- Lu3CuC4 [Immm]: r2SCAN meta-GGA hyperbolic window width ΔE 0.00 eV, CIELAB chroma 13, L* 70, redness (a*) -2, yellowness (b*) 13, smallest eigenvalue of the plasma frequency tensor 2.37 eV
- gallium selenide [C2/m, no. 12]: r2SCAN+rVV10 formation energy from the elements -0.60 eV/atom [experiment: GaSe (phase not stated): formation enthalpy -146.4 kJ/mol (298 K)]
- BaHf3S6 [C2/m], wavelength: 633, thickness: 10: PBEsol, from the optical spectrum plasma frequency of the Drude term 3.53 eV
- trigonal lithium hexafluorozirconate: r2SCAN meta-GGA high-frequency dielectric constant 2.27, wavenumber of the softest optical phonon 165 cm-1, highest phonon frequency at Γ with the non-analytical term correction 634 cm-1, ν(Li) for oscillation in unison with its own images 368 cm-1